With optB88-vdW, we obtain for CClN in Pmmn, #59 (pressure: 1.5 GPa) a lowest optical phonon at the zone centre (negative if imaginary) of 84.80 cm⁻¹.
Calculations on Fe2Rh4InGa in P4/mmm with PBEsol+DMFT yield a largest lasting moment of a d shell in the paramagnet of 2.939 μB and a largest instantaneous moment of a d shell of 3.069 μB.
Calculations on TmInTe2 in R-3m with HSEsol yield a largest spin moment on one atom of 1.907 μB.
Calculations on ZrCo6Si6 in P6/mmm (+1.12% shear strain between [1-100] and [0001]) with PBEsol+SOC yield a density of states within about 0.4 eV of the Fermi level of 0.645 states/eV per atom.